Calculated properties

gas-phase dissociation AlMe2(dmae) → AlMe(dmae) + CH3, dmae: 2-dimethylaminoethoxo; B2GP-PLYP-D3(BJ)//ωB97X-D3(BJ) (remark: not checked against measurements); D_0: 3.64 eV
the gas-phase reaction W(NtBu)2(NMe2)2 + SiH4 → W(NtBu)2H(NMe2) + SiH3(NMe2); transition-state theory on r²SCAN-D4//PBE0-D3(BJ) (remark: not checked against measurements; a lower saddle may have been missed); decadic logarithm of the rate per molecule (s⁻¹) at T = 200 °C with 100 Pa of the co-reactant: -4.5; decadic logarithm of the rate per molecule (s⁻¹) at T = 300 °C with 100 Pa of the co-reactant: -3.5; decadic logarithm of the rate per molecule (s⁻¹) at T = 400 °C with 100 Pa of the co-reactant: -2.8